Computed values

We ran DFT (r2SCAN) on a single H substituting for one O in amorphous In–Hf oxide of composition In:Hf = 5:1 (H bound to In/Hf at 1.83/2.09 Å, q = -1, no O closer to H than the one at 2.32 Å) (remark: a learned potential made the glass; this method's wavenumbers just missed their lab check) and found that its highest harmonic wavenumber of H is 1571 cm-1 and its Bader charge of H is -0.53 e.
When an O vacancy holding one H in amorphous In-Ga-Sn oxide (In:Ga:Sn = 1:1:1) (charge +1, with H bonded to Ga at 1.62 Å, Ga at 1.90 Å, and 2.69 Å from the nearest O) is calculated with DFT (r2SCAN) (remark: a learned potential made the glass; this method's wavenumbers just missed their lab check), the highest harmonic wavenumber of H is 1696 cm-1 and the Bader charge of H is -0.45 e.
When an O vacancy holding one H in amorphous Sn-Zn oxide (Sn:Zn = 1:1) (charge -1, with H bonded to Sn at 1.72 Å, and 2.58 Å from the nearest O) is calculated with DFT (r2SCAN) (remark: a learned potential made the glass; this method's wavenumbers just missed their lab check), the highest harmonic wavenumber of H is 1808 cm-1 and the Bader charge of H is -0.41 e.
When hydrogen interstitial (H_i) in a-In-Si-Zn-O with In:Si:Zn = 3:1:2 (H bound to Zn/In at 1.66/1.99 Å, q = -1, no O closer to H than the one at 2.34 Å) is calculated with DFT (r2SCAN) (remark: a learned potential made the glass; this method's wavenumbers just missed their lab check), the highest harmonic wavenumber of H is 1640 cm-1 and the Bader charge of H is -0.47 e.